At the r2SCAN+U level, SrTi$_{3}$O$_{4}$ [Ama2, no. 40] shows a largest atomic magnetic moment of 0.71 μB and a magnetic polarization J of 0.00 T. According to r²SCAN, FrNiO$_{2}$ [Cmce, no. 64] has a shear modulus of elasticity of 14 GPa and an elastic modulus of 37 GPa. At the r2SCAN+U level, CuBe$_{3}$O$_{4}$ [I$\bar{4}$2m, no. 121] shows a mass density of 4.07 g/cm³ and a signed distance to the hull of all other phases (positive above) of 169 meV/atom. According to r²SCAN, CaMgCoSnS4 [Cmc21] has a largest atomic magnetic moment of 2.22 μB, a magnetic polarization J of 0.00 T and an energetic preference for ferromagnetism over the lowest-lying alternative ordering of -56 meV per magnetic atom. At the r²SCAN level, BiOsO$_{4}$ [C2/c, no. 15] shows a ΔH$_{f}$ of -1.24 eV/atom. According to r2SCAN+rVV10, BiSc2Se5 [R-3m] has a net magnetic moment μ of 0.00 μB per atom. At the r2SCAN+rVV10 level, MgAuScSiS$_{4}$ [C2/m, no. 12] shows a calculated VBM–CBM gap of 1.59 eV. According to r²SCAN, Ca$_{7}$B$_{2}$ [R$\bar{3}$, no. 148] (remark: the magnetic order is undecided) has a largest atomic magnetic moment of 0.03 μB, a magnetic polarization J of 0.04 T and a modulus of the electron spin polarization P(E$_{F}$) of 7 %. According to r²SCAN, Mn$_{4}$CoGa(110) [P4$_{2}$/mmc, no. 131] has a work function φ of 4.51 eV. According to r²SCAN, ordered In$_{0.25}$Al$_{0.75}$N [P6$_{3}$mc, no. 186] has a net magnetic moment μ of 0.00 μB per atom. According to r²SCAN, Ru$_{3}$O$_{4}$ [P2$_{1}$/c, no. 14] has a mass density of 7.96 g/cm³, a signed distance to the hull of all other phases (positive above) of 104 meV/atom, an energy of cohesion of 5.24 eV/atom and a density of states at the Fermi energy of 0.44 per eV per atom. At the r²SCAN level, CaMgGe$_{2}$ [P2$_{1}$/m, no. 11] shows a ΔH$_{f}$ of -0.44 eV/atom. According to r²SCAN, Ag$_{3}$InGeO$_{5}$ [P4/nmm, no. 129] has a cell volume per atom of 13.6 A^3/atom. At the r2SCAN+rVV10 level, Ni4AlPSe4 [P-3m1] (no spin) shows a cell volume per atom of 17.1 A^3/atom. At the r²SCAN level, CaMn$_{2}$GeN$_{4}$ [Pc, no. 7] shows a ΔH$_{f}$ of -0.59 eV/atom. At the HSE06 level, MgHgZn2S4 [I-4] shows a calculated smallest valence-to-conduction band separation at the same k-point of 2.60 eV. At the PBEsol level, c-BN shows a bulk elastic modulus of 386 GPa. In the lab, it shows a bulk modulus of 400 GPa (zinc blende, 300 K, adiabatic, derived from elastic constants). At the r²SCAN level, Zr$_{4}$TaWTc$_{4}$C$_{5}$(001) [Pmmn, no. 59] shows a surface energy σ of 1.65 J m⁻². According to r2SCAN+rVV10, CdTe [Pbca, no. 61] has a ΔH$_{f}$ of -0.47 eV/atom. Experimentally, CdTe (zincblende, F-43m) has a formation enthalpy of -22.1 kcal/mol. At the r2SCAN+U level, GaO [Pnnm, no. 58] (nonmagnetic calculation) shows a calculated smallest valence-to-conduction band separation at the same k-point of 2.28 eV. At the PBEsol level, BaTcO$_{3}$ [Pm$\bar{3}$m, no. 221] shows a mass density of 7.40 g/cm³ and a signed distance to the hull of all other phases (positive above) of 11 meV/atom. At the HSE06 level, Cs$_{2}$AgAu [Fm$\bar{3}$m, no. 225] shows a calculated VBM–CBM gap of 0.25 eV. At the r²SCAN level, ZnScO$_{2}$ [Immm, no. 71] shows a net magnetic moment μ of 0.00 μB per atom. According to r2SCAN+U, Li$_{2}$V$_{3}$O$_{5}$ [C2/m, no. 12] has a bulk elastic modulus of 153 GPa. At the r²SCAN level, Ba2CaRuSb3 [Cmce] shows a largest atomic magnetic moment of 0.90 μB, a magnetic polarization J of 0.00 T and an energetic preference for ferromagnetism over the lowest-lying alternative ordering of -24 meV per magnetic atom. At the r2SCAN+rVV10 level, YB$_{3}$O$_{6}$ [P$\bar{1}$, no. 2] shows a shear modulus of elasticity of 58 GPa and an elastic modulus of 153 GPa. At the r2SCAN+U level, MgPO4 [C2/m] (no spin) shows a mass density of 2.74 g/cm³. According to r²SCAN, CaFeIn [Imma] (remark: the magnetic order is undecided) has a net magnetic moment μ of 0.87 μB per atom. According to r²SCAN, LaY$_{2}$AlO$_{6}$ [Cmc2$_{1}$, no. 36] has a bulk elastic modulus of 138 GPa. At the r²SCAN level, SrIrO4 [P2/c] shows a net magnetic moment μ of 0.00 μB per atom. At the r²SCAN level, MgS [P6$_{3}$/m, no. 176] shows a signed distance to the hull of all other phases (positive above) of 236 meV/atom. At the r²SCAN level, LaPt$_{5}$Al$_{2}$ [I4/mmm, no. 139] shows a cell volume per atom of 16.6 A^3/atom.